Simulation summary

1. CoNi2 in C2/m, #12: DFT (r2SCAN) states at the Fermi level per eV per atom of its element (Co 3d) 0.80, states at the Fermi level per eV per atom of its element (Ni 3d) 0.70
2. LiScNiSi in F-43m, #216: DFT (r2SCAN) energy above hull 26 meV/atom, cohesive energy 4.39 eV/atom, density 4.40 g/cm³
3. La5In3S in P-1, #2: DFT (r2SCAN) electrons per atom (filled shells, In 5p) 2.2, band centre from the Fermi level (filled shells, In 5p) -1.11 eV, electrons per atom (filled shells, S 3p) 4.4, band centre from the Fermi level (filled shells, S 3p) -4.31 eV
4. C4H12AgCsN2O8S4 in C2/c, #15: r2SCAN+rVV10 computed least direct gap 4.79 eV